DFT results

Task: estimate the B2GP-PLYP-D3(BJ)//ωB97X-D3(BJ) result for electron-impact cracking of PO(OH) gas to P(OH)⁺ + O + 2e⁻ (remark: not checked against measurements).
Answer: thermochemical threshold at 0 K 15.40 eV

Task: estimate the PBE0-D3(BJ)//ωB97X-D3(BJ) result for the gas-phase dissociative electron attachment e⁻ + TaF2(NH2) → TaF2 + NH2⁻ (remark: not checked against measurements; a ground state's spin is unsure).
Answer: thermochemical threshold at 0 K 3.78 eV

Q: What does r2SCAN-D4//ωB97X-D3(BJ) give for the gas-phase ion-pair formation e⁻ + MgCl(OH) → Mg(OH)⁺ + Cl⁻ + e⁻ (remark: not checked against measurements)?
A: The thermochemical threshold at 0 K is 8.64 eV.

Task: estimate the CCSD(T)//ωB97X-D3(BJ) result for the formation of the GaH⁺/O⁻ ion pair in electron collisions with free Ga(O)H molecules (remark: not checked against measurements).
Answer: thermochemical threshold at 0 K 11.52 eV

Q: What does r2SCAN-D4//ωB97X-D3(BJ) give for dissociative electron attachment to gas-phase Se(OH)2 forming OH⁻ and Se(OH) (remark: not checked against measurements)?
A: The thermochemical threshold at 0 K is 1.19 eV.

Task: estimate the PBE0-D3(BJ)//ωB97X-D3(BJ) result for the gas-phase dissociative electron attachment e⁻ + GaMe(vinyl) → Ga(vinyl)⁻ + CH3 (remark: not checked against measurements).
Answer: thermochemical threshold at 0 K 1.27 eV

Q: What does CCSD(T)//ωB97X-D3(BJ) give for the gas-phase ion-pair formation e⁻ + CH2FCH=CH2 → allyl⁺ + F⁻ + e⁻ (parent molecule: 3-fluoropropene, allyl: allyl radical) (remark: not checked against measurements)?
A: The thermochemical threshold at 0 K is 8.89 eV.

Task: estimate the CCSD(T)//ωB97X-D3(BJ) result for the formation of the PtF2⁺/O⁻ ion pair in electron collisions with free PtOF2 molecules (remark: not checked against measurements).
Answer: thermochemical threshold at 0 K 12.57 eV

Q: What does B2GP-PLYP-D3(BJ)//ωB97X-D3(BJ) give for electron-impact cracking of Ti(O)H2 gas to Ti(O)H⁺ + H + 2e⁻ (remark: not checked against measurements)?
A: The thermochemical threshold at 0 K is 10.14 eV.

Q: What does B2GP-PLYP-D3(BJ)//ωB97X-D3(BJ) give for the gas-phase dissociative ionization e⁻ + Ti(NMe2)2(OH)2 → Ti(NMe2)(OH)2⁺ + NMe2 + 2 e⁻ (remark: not checked against measurements)?
A: The thermochemical threshold at 0 K is 9.59 eV.

Q: What does r2SCAN-D4//ωB97X-D3(BJ) give for the gas-phase ion-pair formation e⁻ + InMe2(NH3) → InMe2⁻ + NH3⁺ + e⁻ (remark: not checked against measurements)?
A: The thermochemical threshold at 0 K is 9.29 eV.

Task: estimate the B2GP-PLYP-D3(BJ)//ωB97X-D3(BJ) result for the gas-phase dissociative ionization e⁻ + BH2(SMe) → BH(SMe) + H⁺ + 2 e⁻ (remark: not checked against measurements).
Answer: thermochemical threshold at 0 K 17.91 eV